First-principles data

PET-OMAD-S (machine-learned potential) predicts that W2Ru2CN in Imm2, no. 44 has a lowest zone-centre optic mode frequency (negative when imaginary) of 95.85 cm^-1. r2SCAN+D3(BJ) predicts that BaSr2O3 in Cmcm, no. 63 has a static εr of 15.9. DFT-r2SCAN predicts that InAl2GaAsBi3 in Pm, no. 6 (remark: without LO-TO splitting) has a highest-frequency Γ mode without LO–TO splitting of 308 cm^-1. r2SCAN+SOC gives PtCuPTe2 in Cmc21, no. 36 a N(E) within ~0.2 eV of EF of 0.207 states/eV per atom. DFT-r2SCAN gives SrThBr6 in R-3, no. 148 (-2% biaxial strain in the (0001) plane) a calculated smallest direct gap of 4.400 eV. DFT-r2SCAN gives CaBiSe3 in C2/m, no. 12 a lowest zone-centre optic mode frequency (negative when imaginary) of -31.33 cm^-1. DFT-PBEsol predicts that MgScGa2 in P4/mmm has a calculated Eg of 0.00 eV. HISS gives In3N2P in P3m1, no. 156 (+3% uniaxial strain along [11-20], other dimensions held) a strain energy of 8.975 meV per atom and an axial stress under uniaxial loading (tensile positive) of 5.184 GPa. HSE12s+SOC gives Ti3SSe3Te2 in P3m1, no. 156 a calculated Eg of 0.00 eV. DFT (LDA) gives Ta2VB4 in Immm, no. 71 a N(E) within ~0.2 eV of EF of 0.351 states/eV per atom. PET-OMAD-S (machine-learned potential) gives LuNbGe4 in Amm2, no. 38 a lowest zone-centre optic mode frequency (negative when imaginary) of 86.33 cm^-1. DFT-PBEsol predicts that W2IrNi in Pmm2, no. 25 (+3% uniaxial strain along [100], other dimensions held) has a N(E) within ~0.2 eV of EF of 0.652 states/eV per atom, an average Fermi velocity of 4.183 10⁵ m/s, a strain energy of 21.02 meV per atom and an axial stress under uniaxial loading (tensile positive) of 15.49 GPa.